Computed values

r2SCAN+rVV10 predicts that a free-standing (-111) film of 5 cation layers cut from monoclinic (P21/c) HfO2 (with 3 HCl taken up on each face per 44 Å² cell) (remark: not checked against measurements) has a layer-averaged cation Bader charge (cation layer 1 from the surface, mean of top and bottom) of 2.63 e, a layer-averaged cation Bader charge (cation layer 2 from the surface, mean of top and bottom) of 2.65 e and a layer-averaged cation Bader charge (cation layer 3 from the surface, mean of top and bottom) of 2.66 e.

r2SCAN+rVV10 predicts that a substrate-free Hf0.5Zr0.5O2 film 6 cation layers thick, cut parallel to the (100) plane of the monoclinic P21/c crystal (alternating Hf and Zr planes, +3% biaxial strain, clean surfaces) (remark: not checked against measurements) has a layer-averaged cation Bader charge (cation layer 1 from the surface, mean of top and bottom) of 2.57 e, a layer-averaged cation Bader charge (cation layer 2 from the surface, mean of top and bottom) of 2.65 e and a layer-averaged cation Bader charge (cation layer 3 from the surface, mean of top and bottom) of 2.66 e.